Calculated properties

Calculations on intergranular diffusion of Ag along the Σ9 (221)[1-10] symmetric tilt boundary in fcc Rh with RPBE (remark: the same calculation in r2SCAN missed its lab check) yield an energy of Ag in the substitutional position above its ground-state configuration there of 0.00 eV, a relative energy of the substitutional Ag–vacancy pair on Rh sites, referenced to the most stable Ag state there of 0.47 eV and an excess energy of interstitial or interstitialcy Ag over the most favorable Ag state there of 1.74 eV.